Calculated properties

At the PET-OMat-S (machine-learned potential) level, ZnPbS2 (R3m) shows a lowest q = 0 optical phonon frequency ν_opt (minus sign if imaginary) of 32.31 cm⁻¹.
At the GGA-PBEsol level, Li6NBr3 (Fm-3m) shows a lowest q = 0 optical phonon frequency ν_opt (minus sign if imaginary) of -164.8 cm⁻¹.
According to MACE-MPA-0 (machine-learned potential), Al2Mo (I4/mmm) has a lowest q = 0 optical phonon frequency ν_opt (minus sign if imaginary) of 169.4 cm⁻¹.
At the GFN1-xTB (tight binding) level, β-Sn (I41/amd) shows a lowest q = 0 optical phonon frequency ν_opt (minus sign if imaginary) of -53.06 cm⁻¹.
At the GGA-PBEsol level, Ga5BP6 (Cm) shows a lowest q = 0 optical phonon frequency ν_opt (minus sign if imaginary) of 86.58 cm⁻¹ and a relative permittivity εr (electronic contribution, averaged over directions) of 10.93.
At the PET-OMAD-S (machine-learned potential) level, TeMoO6 (P4mm) (in the WMoO6 lattice) shows a lowest q = 0 optical phonon frequency ν_opt (minus sign if imaginary) of -176.3 cm⁻¹.
At the GGA-PBEsol level, hexagonal close-packed rhodium shows a lowest q = 0 optical phonon frequency ν_opt (minus sign if imaginary) of 159.4 cm⁻¹.
According to GGA-PBE, Ag3Mg (Cmmm) has a lowest q = 0 optical phonon frequency ν_opt (minus sign if imaginary) of 44.47 cm⁻¹.
According to PBE+D3(BJ), SnHfS4 (P-3m1) ((0001) plane strained biaxially by +1.6%) has a lowest q = 0 optical phonon frequency ν_opt (minus sign if imaginary) of 25.33 cm⁻¹.
At the vdW-DF-cx level, Pb3Ca (Pm-3m) shows a lowest q = 0 optical phonon frequency ν_opt (minus sign if imaginary) of 37.73 cm⁻¹.
According to GGA-PBEsol, Tl3SbS3 (R3m) (uniaxial strain ε = +2.25% along [11-20]) has a lowest q = 0 optical phonon frequency ν_opt (minus sign if imaginary) of 30.19 cm⁻¹.
According to GGA-PBEsol, NiCuAl2 (P4/mmm) (+1% biaxial strain in the (100) plane, other dimensions held) has a lowest q = 0 optical phonon frequency ν_opt (minus sign if imaginary) of 144.5 cm⁻¹.
According to PET-OMat-S (machine-learned potential), Na5AlSe2S2 (P21) has a lowest q = 0 optical phonon frequency ν_opt (minus sign if imaginary) of 34.09 cm⁻¹.
At the r²SCAN level, Ni2YGe2 (I4/mmm) shows a lowest q = 0 optical phonon frequency ν_opt (minus sign if imaginary) of 73.65 cm⁻¹.
According to GGA-PBE, Zr4S7Se (R3m) has a lowest q = 0 optical phonon frequency ν_opt (minus sign if imaginary) of 55.11 cm⁻¹.
According to GGA-PBEsol, CuCo2S4 (Fd-3m) has a lowest q = 0 optical phonon frequency ν_opt (minus sign if imaginary) of 139.3 cm⁻¹.